Formula  Symmetry  Functional  Remark  Energy of mixing from Ba3In2As4 and Ba3In2P4 in the C2/m structure [meV/atom]
Ba3In2As2P2  Cm  SG4  doubtful: it includes the strain energy of another functional's geometry  3.229